Computed values

Q: What does r²SCAN give for tetragonal rubidium potassium gold oxide Rb2K4Au2O (I4/mmm, No. 139)?
A: The net magnetic moment is 0.06 μB/atom.